{"compound": "θ-Al2O3", "space_group": "C2/m", "system": "F_O–Hf_Al complex, charge -1, spin 1/2, on the O site with 3 Al at a mean 1.83 Å and the Al site with 6 O at a mean 1.93 Å, about C1 symmetry, nucleus: Al with 3 O at 1.80 to 1.89 Å, 2.8 Å from the atom with the most spin", "method": "DD-PBE0 on HSE06 geometries", "e²qQ/h of ²⁷Al [MHz]": -12.2, "spin-up minus spin-down electron count in the atom's Voronoi cell [electrons]": 0.083}
{"compound": "AlN", "system": "Y_Al–N_i complex, charge 0, spin 1/2, about Cs symmetry, nucleus: Al with 4 N at 1.90 to 1.92 Å, 2.96 Å from the atom with the most spin", "method": "DD-PBE0 on HSE06 geometries", "e²qQ/h of ²⁷Al [MHz]": 2.18, "spin-up minus spin-down electron count in the atom's Voronoi cell [electrons]": -0.002}